First-principles data

Crystal	Symmetry	Case	Theory	Remark	Result
orthorhombic silicon disulfide	-	Cr atom occupying a Si lattice site	r2SCAN+rVV10 with HSE06 band edges	-	unpaired electrons (charge +1) 1; unpaired electrons (charge 0) 2; unpaired electrons (charge -1) 3
La5Ir2	C2/c	(100) surface, ending in La over Ir	r2SCAN meta-GGA	-	work function 2.5 eV
La<sub>2</sub>MnPt<sub>3</sub>Si<sub>4</sub>	P-4m2	(112) surface, top layer Pt, then Si	r2SCAN meta-GGA	-	moment within spheres of topmost atoms (Mn) 3.70 μB
tungsten trioxide	P2<sub>1</sub>/c	Co at an interstitial site	HSE06 hybrid DFT	-	transition level above valence band (+4/+3) 0.36 eV; transition level below conduction band (+4/+3) 2.71 eV; transition level above valence band (+3/+2) 0.80 eV; transition level below conduction band (+3/+2) 2.27 eV
KZnSb	P6<sub>3</sub>/mmc	(11-24) surface, top layer KZnSb, then KZnSb, from the bulk band edges	r2SCAN+rVV10	-	ionization energy 3.8 eV
polar orthorhombic hafnium oxide	-	Ni<sub>i</sub> migration, +2 charge state, unpaired electrons: 2	r2SCAN meta-GGA	this method missed its lab check	migration barrier (along [0 0 1]) 2.24 eV
lead zirconate	I4/mcm	(110) surface, top layer Pb<sub>2</sub>O<sub>2</sub>, then O, from the bulk band edges	HSE06 hybrid DFT	-	electron affinity 2.0 eV
α-zinc orthovanadate	-	vacancy-mediated Zn self-diffusion, ion charge: 2, path: the easiest	HSE06 on a learned potential's paths	-	migration barrier 0.78 eV
ZnAlAsS	R3m	N atom occupying a S lattice site	r2SCAN with HSE06 band edges	-	transition level above valence band (0/-1) 0.08 eV; transition level below conduction band (0/-1) 2.19 eV
In2Se2S	C2/m	Sn on In's site, site 4i at 0.12 0 0.44, in the growth that favours it most	r2SCAN+rVV10 with HSE06 band edges	The perfect crystal gains by a distortion that a defect or a carrier set off in another calculation, so it is probably unstable at 0 K, and these numbers are for the undistorted form	formation energy with Fermi level at valence band top (charge +1) -0.91 eV; formation energy with Fermi level at valence band top (charge -1) 2.01 eV
PtTeSe<sub>4</sub>	C2/m	Te vacancy	r2SCAN+rVV10 with HSE06 band edges	further charges may be stable	transition level above valence band (0/-1) 0.05 eV; transition level below conduction band (0/-1) 0.37 eV; transition level above valence band (-1/-2) 0.34 eV; transition level below conduction band (-1/-2) 0.09 eV
antiperovskite Mn<sub>3</sub>RhN	-	(100) surface, top layer Mn<sub>2</sub>N, then MnRh and, on the other side, top layer MnRh, then Mn<sub>2</sub>N	r2SCAN meta-GGA	-	mean surface energy 1.59 J/m²; mean tensile surface stress averaged over directions 2.5 N/m
BaBiO(BO<sub>3</sub>)	Pnma	(100) surface, top layer BiO<sub>3</sub>B, then O	r2SCAN meta-GGA	-	filled surface states above valence top 0.59 eV; tensile surface stress averaged over directions 0.1 N/m
barium cadmium tantalate	P-3m1	(0001) surface, top layer half a layer of Cd, then Ba	r2SCAN meta-GGA	-	surface energy 1.2 J/m²
orthorhombic lanthanum indate	-	native In interstitial	r2SCAN with HSE06 band edges	further charges may be stable	zero phonon line (hole capture at charge +1) 2.77 eV; relaxation energy (hole capture at charge +1) 1.05 eV; mean phonon energy (hole capture at charge +1) 46 meV; classical barrier to nonradiative capture (hole capture at charge +1) 0.71 eV; emission peak if radiative (hole capture at charge +1) 1.73 eV; emission width at 300 K (hole capture at charge +1) 0.61 eV
SrCa3IrO6	C2	(010) surface, ending in 2 Sr over 2 O, from the bulk band edges	HSE06 hybrid DFT	-	ionization energy 3.0 eV